crystal & system & method & remark & result \\
\hline
bare Ru(0001) & reaction [C2H3O2]* + HfCp2Cl2 → Cl* + [C2H3O2]Hf(C5H5)2Cl* (HfCp2Cl2 = dichlorobis(cyclopentadienyl)hafnium) at a full inhibitor layer of acetic acid (bound by AcOH → C2H3O2* + ½ H2; 7.6 per nm²), less one molecule per cell,, 1.57 nm² cell & rev-vdW-DF2//r²SCAN+rVV10 & not checked against measurements; from a constrained structure, not a true saddle & E$_{TS}$ relative to the separated reactants 1.73 eV; surface reaction barrier starting from the adsorbed state 2.13 eV \\
bare tungsten(110) & reaction MoCl5 → MoCl4* + Cl* at a full inhibitor layer of 1-hexene (bound by BuCHCH2 → C6H11* + ½ H2; 3.4 per nm²), cell footprint 1.48 nm² & rev-vdW-DF2//r²SCAN+rVV10 & not checked against measurements; from a constrained structure, not a true saddle; the inhibitors move aside, over an unknown barrier; the top may be a constrained point on the way into the layer & E$_{TS}$ relative to the separated reactants -1.03 eV; change in transition-state energy on inhibition, inhibited minus uninhibited, most favourable site on each surface 5.11 eV \\
amorphous HfO$_2$ with 6.7 OH/nm² & reaction O-H* + HfCl4 → O-HfCl3* + HCl at a full inhibitor layer of HCOOH (bound by HCOOH + OH* → CHO2* + H2O; 6.7 per nm²), less one molecule per cell,, cell footprint 1.19 nm² & optB88-vdW//r²SCAN+rVV10 & not checked against measurements; from a constrained structure, not a true saddle; one patch of a glass that a learned potential made & E$_{TS}$ relative to the separated reactants 1.03 eV; surface reaction barrier starting from the adsorbed state 2.30 eV; change in transition-state energy on inhibition, inhibited minus uninhibited, most favourable site on each surface 2.52 eV \\
bare C54-TiSi2(001) & reaction AcOH → C2H3O2* + H* (by C-H scission; AcOH = acetic acid), 1.57 nm² cell & RPBE//r²SCAN+rVV10 & r2SCAN+rVV10 missed its lab check on barriers; the slab has a lower form & E$_{TS}$ relative to the separated reactants 0.50 eV \\
OH-terminated α-quartz SiO$_2$(0001) (geminal silanols, 9.7 OH/nm²) & etch step (*O)2SiF(OH) + HF(g) + NH3(g) → (*O)2SiF2 + H2O(g) + NH3(g) (HF replacing OH, with NH3 as the proton's relay), computational cell spanning 1.44 nm² in the surface plane & HSE06-D3(BJ)//r²SCAN+rVV10 with a CCSD(T) cluster correction & r2SCAN+rVV10 missed its lab check on barriers; a higher saddle may lie on the way; the saddle covers only a later part of the step; the saddle may be that of another motion & TS energy relative to isolated reactants -0.55 eV \\
amorphous Al$_2$O$_3$ with 7.2 OH/nm² & reaction [C6H5N]H* + AlMe3 → [C6H5N]AlMe2* + CH4 (AlMe3 = trimethylaluminium) at a full inhibitor layer of aniline (bound by aniline + OH* → C6H6N* + H2O; 4.5 per nm²), cell footprint 1.11 nm² & optB88-vdW//r²SCAN+rVV10 & not checked against measurements; one patch of a glass that a learned potential made; the slab has a lower form & E$_{TS}$ relative to the separated reactants 1.61 eV; surface reaction barrier starting from the adsorbed state 2.15 eV; reaction energy to the adsorbed products, relative to the separated reactants 0.45 eV; reaction energy from the separated reactants to the separated products -0.01 eV \\
vitreous ZrO$_2$ & reaction Zr-O + H2O → Zr-OH + H-O of one molecule with one Zr-O bond, one representative bond, d(Zr–O) = 2.05 Å, forming ∠Zr–O–Zr = 99° and 125°, attacked Zr bound to 6 O, leaving O to 3 Zr & r²SCAN+rVV10 & barely checked against measurements; a learned potential made the glass; other bonds change too; probably about 0.2 eV too low, to judge by coupled cluster on molecules; the search is unsure in glasses with a metal; the attacked bond doesn't fully break & ΔE‡ (relative to the separated gas molecule and glass) 1.78 eV \\
amorphous Si$_3$N$_4$, surface groups: 4.3 NH$_2$/nm² + 4.3 NH/nm² & reaction N-H* + HfCl4 → N-HfCl3* + HCl at a full inhibitor layer of butyltrihydroxysilane (bound by Si(nBu)(OH)3 + NH2* → SiC4H11O3* + NH3; 3.4 per nm²), less one molecule per cell,, cell footprint 1.16 nm² & rev-vdW-DF2//r²SCAN+rVV10 & not checked against measurements; an unconfirmed saddle; its edge-sharing tetrahedra may be unusually reactive; one patch of a glass that a learned potential made; the reference layer relaxed to a lower form; the slab has a lower form & E$_{TS}$ relative to the separated reactants 0.23 eV; surface reaction barrier starting from the adsorbed state 1.71 eV; change in transition-state energy on inhibition, inhibited minus uninhibited, most favourable site on each surface 1.30 eV \\